{"compound": "HF-induced splitting of Si(OSiH3)(OH)2-OSiH3 (SiO2 model cluster) at its Si–O bond under aqueous conditions", "system": "no further explicit waters, etchant at 1 mol/L, an alternative to the lowest path found, associative path", "method": "PBE0-D3(BJ)/SMD//B3LYP-D4", "remark": "this method missed its lab check", "Gibbs energy of activation at 25 °C taken as the largest increase from the reactants or any preceding minimum [kJ mol⁻¹]": 102.6}
{"compound": "Si-F acid hydrolysis of SiH2(SiH3)-F with H3O⁺ (halogen-etched Si cluster model, aqueous)", "system": "extra explicit waters: 3, etchant: 1 M, mechanism: associative", "method": "ωB97M-V/C-PCM//B3LYP-D4", "remark": "this method missed its lab check; probably too high, as the hydronium must stay beside the bond", "Gibbs energy of activation at 25 °C taken as the largest increase from the reactants or any preceding minimum [kJ mol⁻¹]": 77.5, "lg(k/s⁻¹) per bond from Eyring theory at 25 °C and c(etchant) = 1 mol/L": -0.8}
{"compound": "aqueous cleavage of the Si-B bond of Si(OH)3-BH3⁻ (a cluster model of boron-doped silicon) by water", "system": "3 additional explicit water molecules, pure water, direct pathway without an adduct, not the lowest path found", "method": "DLPNO-CCSD(T)/CBS//B3LYP-D4 plus ωB97M-V/SMD solvation", "remark": "this method missed its lab check", "Gibbs energy of activation at 25 °C taken as the largest increase from the reactants or any preceding minimum [kJ mol⁻¹]": 149.8}
{"compound": "aqueous-phase Si–O bond scission in the SiO2 model cluster SiF3-OSiH3 by H2O with the assistance of F⁻", "system": "3 additional explicit water molecules, 1 M etchant, associative pathway, not the lowest path found", "method": "LC-ωPBE-D3(BJ)/SMD//B3LYP-D4", "remark": "this method missed its lab check; rough, as a constrained structure stands in for a saddle", "Gibbs energy of activation at 25 °C taken as the largest increase from the reactants or any preceding minimum [kJ mol⁻¹]": 61.1}
{"compound": "Si-N bond scission by aqueous HCl in Si(NHSiH3)2(OH)-NHSiH3 (a model cluster for Si3N4)", "system": "1 mol dm⁻³ preassociated etchant, 3 further water molecules treated explicitly, direct adduct-free route, not the lowest-lying one located", "method": "ωB97M-V/C-PCM//B3LYP-D4", "remark": "this method missed its lab check; ωB97M-V's Si-N barriers are far below those from measured etch rates", "Gibbs energy of activation at 25 °C taken as the largest increase from the reactants or any preceding minimum [kJ mol⁻¹]": 48.8}
{"compound": "attack of aqueous HF on Ge(SiH3)3–H (molecular model of SiGe) with Ge–H bond rupture", "system": "1 M etchant, +3 explicit H2O, direct reaction, no adduct formed", "method": "ωB97M-V/SMD//B3LYP-D4", "remark": "this method missed its lab check; ωB97M-V's barriers for Ge and SiGe are far above those from measured etch rates", "Gibbs energy of activation at 25 °C taken as the largest increase from the reactants or any preceding minimum [kJ mol⁻¹]": 149.2, "lg(k/s⁻¹) per bond from Eyring theory at 25 °C and c(etchant) = 1 mol/L": -13.3, "log10 of the bimolecular Eyring rate constant per bond (L mol⁻¹ s⁻¹, 25 °C, dilute limit)": -13.3}
{"compound": "the aqueous cleavage of the Si-N bond of Si(NH2)2F-NHSiH3 (a cluster model of silicon nitride) by H2F3⁻", "system": "3 further explicit waters, etchant at 1 mol/L, associative path", "method": "ωB97M-V/C-PCM//B3LYP-D4", "remark": "this method missed its lab check; probably overstates the barrier, as another protonated group would leave first; ωB97M-V's Si-N barriers are far below those from measured etch rates", "Gibbs energy of activation at 25 °C taken as the largest increase from the reactants or any preceding minimum [kJ mol⁻¹]": 50.3, "lg(k/s⁻¹) per bond from Eyring theory at 25 °C and c(etchant) = 1 mol/L": 4.0}
{"compound": "the aqueous cleavage of the Si-O bond of Si(CH3)-O at a corner of the cage Si4O6, whose other corners bear H (a cluster model of a low-k organosilicate) by OH⁻", "system": "3 further explicit waters, etchant at 1 mol/L, associative path", "method": "ωB97M-V/C-PCM//B3LYP-D4", "remark": "this method missed its lab check", "Gibbs energy of activation at 25 °C taken as the largest increase from the reactants or any preceding minimum [kJ mol⁻¹]": 53.2, "lg(k/s⁻¹) per bond from Eyring theory at 25 °C and c(etchant) = 1 mol/L": 3.5}
{"compound": "Ge–Si oxidation by H2O2(aq) in SiGe modeled as the GeH(GeH3)2-SiH3 cluster", "system": "reactants plus 3 explicit H2O, etchant conc. 1 M, multistep oxidative route", "method": "LC-ωPBE-D3(BJ)/SMD//B3LYP-D4", "remark": "this method missed its lab check; ωB97M-V's barriers for Ge and SiGe are far above those from measured etch rates", "Gibbs energy of activation at 25 °C taken as the largest increase from the reactants or any preceding minimum [kJ mol⁻¹]": 151.1, "lg(k/s⁻¹) per bond from Eyring theory at 25 °C and c(etchant) = 1 mol/L": -13.7}
{"compound": "aqueous cleavage of the Si-O bond of SiF2-O in the ring SiF2O(SiH2O)3 (a cluster model of SiO2) by HF", "system": "3 additional explicit water molecules, 1 M etchant, associative pathway, not the lowest path found", "method": "ωB97M-V/SMD//B3LYP-D4", "remark": "this method missed its lab check", "Gibbs energy of activation at 25 °C taken as the largest increase from the reactants or any preceding minimum [kJ mol⁻¹]": 42.8}
{"compound": "the aqueous cleavage of the Si-N bond of SiH(NH2)2-NHSiH3 (a cluster model of hydrogen-rich nitride or polysilazane) by water", "system": "3 further explicit waters, in pure water, associative path", "method": "LC-ωPBE-D3(BJ)/SMD//B3LYP-D4", "remark": "this method missed its lab check; ωB97M-V's Si-N barriers are far below those from measured etch rates", "Gibbs energy of activation at 25 °C taken as the largest increase from the reactants or any preceding minimum [kJ mol⁻¹]": 70.8, "base-10 logarithm of the per-bond Eyring rate (s⁻¹) in neat water at 25 °C": 0.4}
{"compound": "reaction of Si(SiH3)(OH)2-SiH3 with H2O2/HF in water (Si-Si bond oxidation, silicon cluster model)", "system": "+3 explicit H2O, [preassociated etchant] = 1 M, stepwise oxidation", "method": "LC-ωPBE-D3(BJ)/SMD//B3LYP-D4", "remark": "this method missed its lab check", "Gibbs energy of activation at 25 °C taken as the largest increase from the reactants or any preceding minimum [kJ mol⁻¹]": 107.5, "common logarithm of the transition-state theory (TST) rate per bond per second with 1 molar pre-associated etchant at 25 °C": -6.0}
{"compound": "aqueous cleavage of the Ga-O bond of Ga(OH)2(H2O)-OGa(OH)2(H2O) (a cluster model of Ga2O3) by oxalic acid", "system": "pathway other than the lowest located, new ligand first coordinates at the metal center, 3 additional waters treated explicitly, 1 molar etchant", "method": "ωB97M-V/C-PCM//B3LYP-D4", "remark": "this method missed its lab check; rough, as a constrained structure stands in for a saddle; the metal has fewer neighbors than in many solids, so may react far more easily than its film; the metal may hold too few waters; ωB97M-V's barriers on metals are below measured ones; forms with a further bridge, which can be much lower, were left out", "Gibbs energy of activation at 25 °C taken as the largest increase from the reactants or any preceding minimum [kJ mol⁻¹]": 76.7}
{"compound": "cleavage of the Si–O bond in Si(OSiH3)(CH3)2-OSiH3, a molecular model of low-k organosilicate glass, by the OH⁻ ion in water", "system": "extra explicit waters: 3, etchant: 1 M, mechanism: associative", "method": "ωB97M-V/SMD//B3LYP-D4", "remark": "this method missed its lab check", "Gibbs energy of activation at 25 °C taken as the largest increase from the reactants or any preceding minimum [kJ mol⁻¹]": 63.1, "lg(k/s⁻¹) per bond from Eyring theory at 25 °C and c(etchant) = 1 mol/L": 1.7, "log10 of the bimolecular Eyring rate constant per bond (L mol⁻¹ s⁻¹, 25 °C, dilute limit)": 1.7}
{"compound": "Si–O bond cleavage in Si(OH)3-OSi(OH)3 (SiO2 cluster model) by HF2⁻ and NH4⁺ in aqueous solution", "system": "1 M pre-complexed etchant, +3 explicit H2O, associative route, alternative to the lowest route found", "method": "ωB97M-V/C-PCM//B3LYP-D4", "remark": "this method missed its lab check", "Gibbs energy of activation at 25 °C taken as the largest increase from the reactants or any preceding minimum [kJ mol⁻¹]": 38.8}
{"compound": "the aqueous cleavage of the Si-O bond of SiF3-OSi(OH)3 (a cluster model of SiO2) by water (helped by H2SO4)", "system": "3 further explicit waters, etchant at 1 mol/L, its parts already together, an alternative to the lowest path found, associative path", "method": "ωB97M-V/SMD//B3LYP-D4", "remark": "this method missed its lab check; rough, as a constrained structure stands in for a saddle; the vibrations don't confirm a saddle", "Gibbs energy of activation at 25 °C taken as the largest increase from the reactants or any preceding minimum [kJ mol⁻¹]": 58.8}